Simulation summary

Li4CuNBr2 (Immm) was studied in HSE06, where its calculated E_gap equals 2.42 eV.
SrMnF₆ (#166) was studied in SevenNet-l3i5 (machine-learned potential), where its atomic volume equals 13.2 Å3/atom.
Al substituting for Si in Ni6SiS2 (I4mm) (1 in 4) was studied in PET-OMat-S (machine-learned potential), where its substitution energy E_sub equals -0.18 eV.
Te-site I (next to 3 Be and 1 Zn) in BeZnTe₂ (#31) (1/16 substitution) was studied in r2SCAN, where its cell parameter a equals 4.186 Å, its b-axis length equals 8.421 Å, its lattice parameter c equals 5.827 Å, its average bond length at the dopant site (4 nearest neighbors) equals 2.761 Å and its relative variation of the volume per atom equals 0.814 %.
Within r2SCAN, a neutral Cd vacancy (site 3 of 5) in Cd5Hg2S6Se (Imm2) (28-atom cell) (remark: doubtful: the moment doesn't fit the electron count, so bands are partly filled on this k-mesh) is found to have a calculated max. energy gap near E_F of 0.691 eV and a calculated energy of the lowest unoccupied state relative to the highest occupied state of 0.000 eV.
The (001) surface of CuBiO3 (P21/c) (16.7 Å film) was studied in r2SCAN+D3(BJ)-ATM, where its conduction band minimum below the vacuum level equals 4.86 eV.
Within HSE06, Pt-site Ir (site 1 of 2) in Pt₄Cu₃ (#139) (1/20 substitution) is found to have an electronic density of states near the Fermi level (within about 0.4 eV) of 0.603 states/eV per atom.
Within HSE06, Cd substituting for Cu in Cu2Ga2STe3 (C2) (1 in 8) is found to have a calculated max. energy gap near E_F of 1.148 eV and a calculated energy of the lowest unoccupied state relative to the highest occupied state of 0.000 eV.
Within HSE06, a (101) film of MgZr2Au3 (about 12 Å thick ({301} on the underlying tetragonal axes), with Ag for the outermost Au) is found to have a workfunction of 3.73 eV.
Within mBEEF, a neutral Sn vacancy in MgGa2SnO6 (P-3m1) (40-atom cell, from the pure elements) (remark: doubtful: it includes the strain energy of another functional's geometry) is found to have an energy of formation of 9.85 eV.
Sc-site Nb in ScFe₄Ga (#216) (1/4 substitution) was studied in r2SCAN, where its cell parameter a equals 6.871 Å, its average bond length at the dopant site (16 nearest neighbors) equals 2.865 Å and its relative variation of the volume per atom equals -2.161 %.
Zn substituting for Fe in NbFe2 (Fd-3m) (1 in 16) was studied in PBEsol (remark: doubtful), where its total spin moment per cell equals 14.02 μB.
The (11-20) surface of Ba4SiGe (R-3m) (11.1 Å film) was studied in r2SCAN+D3(BJ)-ATM, where its E_surf equals 0.55 J/m^2.
Within HISS, La substituting for Ca in Ba3CaAu (R-3m) (1 in 7) is found to have an electronic density of states near the Fermi level (within about 0.4 eV) of 1.106 states/eV per atom.
Within r2SCAN, a Pb₃Sn₂Se₅(112̄0) slab (#166) (film 6.4 angstroms in thickness) is found to have a conduction band minimum below the vacuum level of 4.20 eV.
Al-site Ge in langasite-type Ca₃Al₃Si₂NbO₁₄ (1/6 substitution) was studied in PBEsol, where its calculated max. energy gap near E_F equals 3.344 eV and its calculated energy of the lowest unoccupied state relative to the highest occupied state equals 0.203 eV.
Within PBEsol, GaAlSe₃ (#9) is found to have a ΔE_f of -0.68 eV per atom.
Within SevenNet-0 (machine-learned potential), RbAgI2 (I-4m2) is found to have an incompressibility of 13 GPa.
Within rev-vdW-DF2, Li₂CrO₂F (#164) (remark: not the ground state) is found to have a largest atomic spin magnetic moment of 2.832 μB.
Within rVV10, a sheet of Hf₃TiS₃Se₅ (#6) (number of layers: 2) (remark: doubtful: the gap is so narrow that the bands may be inverted) is found to have a hole effective mass (harmonic mean over directions) of 0.168 m_0.
Within PBEsol, a EuCdPb(112̄0) slab (#186) (film 10.0 angstroms in thickness) is found to have an E_surf of 0.81 J/m^2.
Within r2SCAN, LiLuSeS (P1) is found to have an incompressibility of 50 GPa.
Within HSE06, Zn-site Sb (site 3 of 7) in MgZn₇S₇Te (#1) (1/14 substitution) (remark: doubtful: it includes the strain energy of another functional's geometry) is found to have a substitution energy E_sub of 3.57 eV.
Within rMS-RPBEl, La14AlSn (P4/mmm) is found to have an electronic density of states near the Fermi level (within about 0.4 eV) of 1.319 states/eV per atom.
A neutral vacant Ti site (site 3 of 5) in Ti₅Pt₄NiGe₅ (#8) (supercell of 45 atoms) was studied in r2SCAN+rVV10, where its calculated max. energy gap near E_F equals 0.263 eV and its calculated energy of the lowest unoccupied state relative to the highest occupied state equals 0.000 eV.
PdAg₃ (#59) was studied in HSE06, where its calculated E_gap equals 0.00 eV.
In₅GaAs₅Sb (#8) was studied in r2SCAN, where its cell parameter a equals 16.04 Å, its b-axis length equals 4.312 Å and its lattice parameter c equals 10.28 Å.
Within r2SCAN+rVV10, SrZrAs₂O₈ (#12) (remark: doubtful) is found to have a hole effective mass (harmonic mean over directions) of 4.390 m_0.
The neutral H interstitial in Cu₉ZnGa₂ (#123) (vs. pure elements, 48 atoms/cell) was studied in SG4 (remark: doubtful: it includes the strain energy of another functional's geometry), where its energy of formation equals 0.38 eV.
Pt-site Ag (next to 11 Pt and 1 Rh) in RhPt₈ (#139) (1/24 substitution) was studied in r2SCAN, where its cell parameter a equals 8.334 Å, its lattice parameter c equals 3.930 Å, its average bond length at the dopant site (12 nearest neighbors) equals 2.782 Å and its relative variation of the volume per atom equals 0.297 %.
Within HSE06, Mo-site P in scheelite-type BaMoO₄ (1/4 substitution) is found to have a substitution energy E_sub of 1.21 eV.
a Ta₂VSi₂(100) slab (#127) (film 9.7 angstroms in thickness) was studied in PBEsol, where its electronic density of states near the Fermi level (within about 0.2 eV) equals 0.725 states/eV per atom.